Calculated properties

rev-vdW-DF2 run on hydroxylated m-ZrO₂(-111) surface at a bridging OH coverage of 4.5 nm⁻², band of the umbrella of CH3 bonded to Si (3 modes per cell) at the reacting site after the step O-H* + SiMe3(NMe2) → O-SiMe3* + HNMe2, slab model with a cell area of 1.3 nm² (remark: not checked against measurements; the product may have lower forms) finished: IR band intensity per simulation cell (electric field along the surface normal) = 17 km/mol
DFT-r2SCAN run on an O vacancy near the interface of Al2O3 on GaN(0001), 3.8 Å into the amorphous Al2O3 from interface 2, the N face, (000-1), of GaN against Al2O3, at a site bonded to 4 Al, Fermi level at the VBM of GaN, against O2 molecules (remark: one site in one model; not checked against measurements) finished: formation energy of the defect with charge q = +1 = 4.31 eV, formation energy of the defect with charge q = 0 = 6.91 eV
DFT-r2SCAN run on amorphous oxide with a metal composition of In:Ga:Zn = 1:1:2, In atom (neighbours O at 2.08, 2.12, 2.12, 2.15 and 2.53 Å; nearest metal Ga at 3.07 Å; 4.18 Å from the defect) at an O vacancy (charge +1; the missing O was bonded to 1 In, 1 Ga and 2 Zn; nearest metals Zn at 1.9 Å, Zn at 1.9 Å, In at 2.2 Å, Ga at 2.9 Å and Ga at 3.6 Å) (remark: a learned potential made the glass; it may ionize in a larger cell; this form is never the stable one in HSE06) finished: integrated s spin density within the atom's PAW sphere = 0.003 electrons, α minus β p-electron population in the atom's PAW sphere = 0.001 electrons, spin-up minus spin-down d occupation in the atom's PAW sphere = 0.000 electrons
LAK on r2SCAN geometries run on amorphous Ga₂O₃ (a-Ga₂O₃), H atom (of a hydroxyl; nearest O at 0.978 and 1.67 Å; its O has Ga at 1.78 Å (which has 4 O)) at interstitial H (charge -1; as a hydroxyl; nearest metals Ga at 2.4 Å, Ga at 2.7 Å, Ga at 2.8 Å, Ga at 2.9 Å and Ga at 3.1 Å) (remark: such values missed their lab check, which had only other elements; a learned potential made the glass; metals trap two of the electrons, and in HSE06 such forms are almost never as stable as charge +1) finished: C_Q (e²qQ/h) of ²H = 0.242 MHz, quadrupolar asymmetry parameter η_Q = 0.06
ωB97M(2)//PBE0-D3(BJ) run on gas-phase reaction SiCl2(OH)2 → SiCl(OH)2 + Cl finished: bond dissociation enthalpy at 298 K = 481.4 kJ mol⁻¹
DFT-r2SCAN run on amorphous oxide with a metal composition of In:Ga:Zn = 2:1:1, In atom (bonded to 5 O; 3.54 Å from the defect) at an O vacancy holding two H (charge 0; as two H on metals; the missing O was bonded to 4 In; nearest metals In at 1.9 Å, In at 2.4 Å, In at 2.6 Å, In at 3.5 Å and In at 3.6 Å) (remark: not checked against measurements; a learned potential made the glass; includes a lasting rearrangement of the glass; with the core hole its sign may differ) finished: In 1s binding energy shift without final-state effects, relative to the In average in the defect-free film = 0.45 eV, initial-state indium 1s core-electron binding energy minus that of the same atom without the defect = 0.18 eV
DFT-HSE06 run on Hf adatom on a freestanding 2H-MoTe₂ monolayer (remark: the same atoms are lower as another defect; the spin is unsure; may be a broken-symmetry spin state; such sites, shapes and spins missed their lab check) finished: total magnetic moment (spin only) in charge state -1 = 5 μ_B
r2SCAN+rVV10 run on a 2-atom Mo cluster on θ-TaN(0001), with a full layer of NH in the places of the next N, unreacted with the surface (remark: this method missed its lab check; rests on an intact structure that is metastable against reacting with the surface; the slab's magnetism may be an artefact; an idealized termination) finished: energy of the heaped or upright form less the flat-lying form = -0.06 eV
RPBE on rescaled r2SCAN geometries run on TiAlN2 (space group I41/amd), O trapped at a vacancy of N, O next to 3 Al and 3 Ti, including the vacancy's formation, O taken from H2O with release of H2, removed N referred to the pure element (remark: not checked against measurements) finished: E_sol (no ZPE) = 0.60 eV, ΔE_sol (with r2SCAN ZPE correction) = 0.39 eV
PBE0-D3(BJ)//ωB97X-D3(BJ) run on the gas-phase dissociative ionization e⁻ + SiH2(OH)2 → SiH2(OH) + OH⁺ + 2 e⁻ (remark: not checked against measurements) finished: thermochemical onset at 0 K = 18.31 eV
HSE06//r2SCAN+rVV10 run on reorganized form of the bare monoclinic HfO₂ (001) facet after HF adsorption to a coverage of 8.5 nm⁻², removal of one surface atom as H2O(g), in-plane supercell area: 1.05 nm2 (remark: not checked against measurements; a rebuilt layer, which a real surface needn't reach; an upper bound) finished: lowest removal energy found among the sites, with any ligands supplied by the surface = 0.54 eV
HSE06//r2SCAN+rVV10 run on initially bare rutile TiO2(110), after adsorbing 7.8 HF per nm², 1.15 nm² cell (remark: a rebuilt layer, which a real surface needn't reach; sensitive to the slab's thickness) finished: shift of the vacuum level from the unmodified surface, relative to the potential deep in the slab = 0.02 eV